tetragonal MoReB2 (I-4m2), 1 + 1 superlattice by DFT (r2SCAN) → density of states within about 0.4 eV of the Fermi energy 0.421 states/eV per atom
full-Heusler Co2MnSi by DFT (LDA) → density of states within about 0.4 eV of the Fermi energy 0.511 states/eV per atom, electron spin polarization in an energy window around EF 17.11 %, maximum site-projected spin moment 2.851 Bohr magnetons, magnetocrystalline anisotropy energy (MAE, easy axis positive) 0.000 meV atom⁻¹, MAE per unit volume (positive for easy-axis anisotropy) 0.000 MJ/m³, M_orb for the most magnetic atomic species 0.016 Bohr magnetons [measured: ordered moment 3.6 μB (L21, for Mn); Co2MnSi (phase not stated): magnetic anisotropy constant 0.009 MJ/m³ (cubic anisotropy, magnitude only, in-plane easy axis [110], (001) epitaxial annealed film, Brillouin light scattering)]